DFT results

With r2SCAN meta-GGA, we obtain for Zr$_{2}$AuZn$_{3}$ in R$\bar{3}$m a density of states within about 0.2 eV of the Fermi energy of 1.182 states/eV per atom.